* HfFe4Cu (F-43m): r2SCAN 11 component of the elastic stiffness tensor in Voigt notation 231 GPa, 12 component of the elastic stiffness tensor in Voigt notation 114 GPa, 44 component of the elastic stiffness tensor in Voigt notation 98.1 GPa
* Sr2PdSb2 (No. 12): r²SCAN+rVV10 mean Sr Bader volume 20.4 Å3, mean Pd Bader volume 27.8 Å3, mean Sb Bader volume 38.8 Å3